Calculated properties

According to G0W0@ωB97X-D3(BJ)//ωB97X-D3(BJ), gaseous BCl3(AsH3) (name: (arsine)trichloroboron) has an EB of occupied level 1 (numbered from the HOMO, degenerate levels grouped) of 10.5 eV, an EB of occupied level 2 (numbered from the HOMO, degenerate levels grouped) of 10.8 eV, an EB of occupied level 3 (numbered from the HOMO, degenerate levels grouped) of 11.3 eV, an EB of occupied level 4 (numbered from the HOMO, degenerate levels grouped) of 11.9 eV, an EB of occupied level 5 (numbered from the HOMO, degenerate levels grouped) of 14.1 eV and an EB of occupied level 6 (numbered from the HOMO, degenerate levels grouped) of 14.3 eV.
At the G0W0@ωB97X-D3(BJ)//ωB97X-D3(BJ) level, gaseous Mo(C2H4)(CO)3 (name: tricarbonyl(ethylene)molybdenum) (remark: not checked against measurements) shows an EB of occupied level 1 (numbered from the HOMO, degenerate levels grouped) of 7.6 eV, an EB of occupied level 2 (numbered from the HOMO, degenerate levels grouped) of 7.8 eV, an EB of occupied level 3 (numbered from the HOMO, degenerate levels grouped) of 8.3 eV, an EB of occupied level 4 (numbered from the HOMO, degenerate levels grouped) of 11.1 eV, an EB of occupied level 5 (numbered from the HOMO, degenerate levels grouped) of 13.5 eV and an EB of occupied level 6 (numbered from the HOMO, degenerate levels grouped) of 14.0 eV.
At the G0W0@ωB97X-D3(BJ)//ωB97X-D3(BJ) level, gaseous FeI (name: iron monoiodide) (remark: not checked against measurements; a ground state's spin is unsure) shows an EB of occupied level 1 (numbered from the HOMO, degenerate levels grouped) of 7.8 eV, an EB of occupied level 2 (numbered from the HOMO, degenerate levels grouped) of 9.7 eV, an EB of occupied level 3 (numbered from the HOMO, degenerate levels grouped) of 10.4 eV, an EB of occupied level 4 (numbered from the HOMO, degenerate levels grouped) of 11.0 eV, an EB of occupied level 5 (numbered from the HOMO, degenerate levels grouped) of 11.3 eV and an EB of occupied level 6 (numbered from the HOMO, degenerate levels grouped) of 13.4 eV.
At the G0W0@ωB97X-D3(BJ)//ωB97X-D3(BJ) level, gaseous AlPhCl2 (name: dichloro(phenyl)aluminium) shows an EB of occupied level 1 (numbered from the HOMO, degenerate levels grouped) of 9.6 eV.
According to G0W0@ωB97X-D3(BJ)//ωB97X-D3(BJ), gaseous MoCl(NCMe)2 (name: bis(acetonitrile)chloromolybdenum) (remark: not checked against measurements) has an EB of occupied level 1 (numbered from the HOMO, degenerate levels grouped) of 7.8 eV, an EB of occupied level 2 (numbered from the HOMO, degenerate levels grouped) of 8.8 eV, an EB of occupied level 3 (numbered from the HOMO, degenerate levels grouped) of 9.0 eV, an EB of occupied level 4 (numbered from the HOMO, degenerate levels grouped) of 9.1 eV, an EB of occupied level 5 (numbered from the HOMO, degenerate levels grouped) of 11.4 eV and an EB of occupied level 6 (numbered from the HOMO, degenerate levels grouped) of 11.6 eV.
According to G0W0@ωB97X-D3(BJ)//ωB97X-D3(BJ), gaseous Cu(acac)(NMe3) (name: (acetylacetonato)(trimethylamine)copper) (remark: not checked against measurements) has an EB of occupied level 1 (numbered from the HOMO, degenerate levels grouped) of 6.8 eV, an EB of occupied level 2 (numbered from the HOMO, degenerate levels grouped) of 7.7 eV, an EB of occupied level 3 (numbered from the HOMO, degenerate levels grouped) of 8.1 eV, an EB of occupied level 4 (numbered from the HOMO, degenerate levels grouped) of 8.3 eV, an EB of occupied level 5 (numbered from the HOMO, degenerate levels grouped) of 8.5 eV and an EB of occupied level 6 (numbered from the HOMO, degenerate levels grouped) of 9.6 eV.
At the G0W0@ωB97X-D3(BJ)//ωB97X-D3(BJ) level, gaseous SiF(NH2) (name: amidofluorosilicon) shows an EB of occupied level 1 (numbered from the HOMO, degenerate levels grouped) of 9.8 eV, an EB of occupied level 2 (numbered from the HOMO, degenerate levels grouped) of 11.2 eV, an EB of occupied level 3 (numbered from the HOMO, degenerate levels grouped) of 15.0 eV, an EB of occupied level 4 (numbered from the HOMO, degenerate levels grouped) of 15.5 eV, an EB of occupied level 5 (numbered from the HOMO, degenerate levels grouped) of 16.2 eV and an EB of occupied level 6 (numbered from the HOMO, degenerate levels grouped) of 17.6 eV.
According to G0W0@ωB97X-D3(BJ)//ωB97X-D3(BJ), gaseous SOCl (name: chlorooxosulfur) (remark: not checked against measurements) has an EB of occupied level 1 (numbered from the HOMO, degenerate levels grouped) of 9.9 eV, an EB of occupied level 2 (numbered from the HOMO, degenerate levels grouped) of 11.9 eV, an EB of occupied level 3 (numbered from the HOMO, degenerate levels grouped) of 12.3 eV, an EB of occupied level 4 (numbered from the HOMO, degenerate levels grouped) of 12.4 eV, an EB of occupied level 5 (numbered from the HOMO, degenerate levels grouped) of 12.6 eV and an EB of occupied level 6 (numbered from the HOMO, degenerate levels grouped) of 13.1 eV.
According to G0W0@ωB97X-D3(BJ)//ωB97X-D3(BJ), gaseous SiF(OH)2 (name: fluorodihydroxosilicon) (remark: not checked against measurements) has an EB of occupied level 1 (numbered from the HOMO, degenerate levels grouped) of 9.2 eV, an EB of occupied level 2 (numbered from the HOMO, degenerate levels grouped) of 13.0 eV, an EB of occupied level 3 (numbered from the HOMO, degenerate levels grouped) of 13.3 eV, an EB of occupied level 4 (numbered from the HOMO, degenerate levels grouped) of 14.3 eV, an EB of occupied level 5 (numbered from the HOMO, degenerate levels grouped) of 14.9 eV and an EB of occupied level 6 (numbered from the HOMO, degenerate levels grouped) of 15.9 eV.
According to G0W0@ωB97X-D3(BJ)//ωB97X-D3(BJ), gaseous TaHF2 (name: difluorohydridotantalum) (remark: not checked against measurements; a ground state's spin is unsure) has an EB of occupied level 1 (numbered from the HOMO, degenerate levels grouped) of 8.1 eV, an EB of occupied level 2 (numbered from the HOMO, degenerate levels grouped) of 8.7 eV, an EB of occupied level 3 (numbered from the HOMO, degenerate levels grouped) of 11.6 eV, an EB of occupied level 4 (numbered from the HOMO, degenerate levels grouped) of 12.0 eV, an EB of occupied level 5 (numbered from the HOMO, degenerate levels grouped) of 15.4 eV and an EB of occupied level 6 (numbered from the HOMO, degenerate levels grouped) of 16.0 eV.
According to G0W0@ωB97X-D3(BJ)//ωB97X-D3(BJ), gaseous TeBr2 (name: tellurium dibromide) has an EB of occupied level 1 (numbered from the HOMO, degenerate levels grouped) of 8.5 eV.
According to G0W0@ωB97X-D3(BJ)//ωB97X-D3(BJ), gaseous TeH(hmds) (name: (bis(trimethylsilyl)amido)hydridotellurium) has an EB of occupied level 1 (numbered from the HOMO, degenerate levels grouped) of 8.0 eV.
According to G0W0@ωB97X-D3(BJ)//ωB97X-D3(BJ), gaseous AuCl (name: gold monochloride) (remark: not checked against measurements) has an EB of occupied level 1 (numbered from the HOMO, degenerate levels grouped) of 10.4 eV, an EB of occupied level 2 (numbered from the HOMO, degenerate levels grouped) of 10.7 eV, an EB of occupied level 3 (numbered from the HOMO, degenerate levels grouped) of 12.1 eV, an EB of occupied level 4 (numbered from the HOMO, degenerate levels grouped) of 13.0 eV, an EB of occupied level 5 (numbered from the HOMO, degenerate levels grouped) of 13.8 eV and an EB of occupied level 6 (numbered from the HOMO, degenerate levels grouped) of 24.0 eV.
According to G0W0@ωB97X-D3(BJ)//ωB97X-D3(BJ), gaseous LaCl3(NH3) (name: amminetrichlorolanthanum) (remark: not checked against measurements) has an EB of occupied level 1 (numbered from the HOMO, degenerate levels grouped) of 11.0 eV, an EB of occupied level 2 (numbered from the HOMO, degenerate levels grouped) of 11.3 eV, an EB of occupied level 3 (numbered from the HOMO, degenerate levels grouped) of 11.8 eV, an EB of occupied level 4 (numbered from the HOMO, degenerate levels grouped) of 13.8 eV, an EB of occupied level 5 (numbered from the HOMO, degenerate levels grouped) of 18.8 eV and an EB of occupied level 6 (numbered from the HOMO, degenerate levels grouped) of 22.9 eV.